DFT results

crystal, symmetry, case, method, result
K2CuIrH6, P-3m1, "(11-20) surface, 8.4 Å film", HSEsol, calculated smallest direct gap 2.576 eV
Ba3SrNb2O9, P-3m1, "Sc substitutional on Ba (ScBa) (12-fold site), on 1 of 9 sublattice sites", r2SCAN+D3(BJ)-ATM, net spin moment of the cell 1 μB; largest spin moment on one atom 0.081 μB